{"formula": "tetragonal Cr3B2", "sg": "P4/mbm, No. 127", "case": "(2 0 1) face", "xc": "r2SCAN", "work function φ [eV]": 4.91}